Computed values

SevenNet-l3i5 (machine-learned potential) gives tetragonal Mn2FeNi [P4mm] (+4.5% uniaxial strain along [100], other dimensions held) a strain energy of 36.52 meV per atom and a tension-positive uniaxial stress of 18.78 GPa.
SevenNet-l3i5+D3(BJ) (machine-learned potential) predicts that cubic HfS2 [Pa-3] has a G_VRH of 36.90 GPa, a VRH Young's modulus of 99.18 GPa, a total energy relative to the octahedrally coordinated 1T polytype of 197.7 meV per atom, an isotropic Poisson ratio (VRH) of 0.344, a polycrystalline longitudinal elastic wave velocity v_l of 4.811 km s⁻¹ and a polycrystalline transverse sound velocity of 2.347 km s⁻¹.
DFT-PBE gives hexagonal Co6B2Sn5 [P-62m] a mean atomic volume of 14.3 Å³ per atom.
DFT-PBEsol gives monoclinic SnSi4C [Cm] (-2.25% biaxial strain in the (010) plane, other dimensions held) (remark: doubtful) a DOS within ~0.4 eV of E_F of 0.108 states/eV per atom.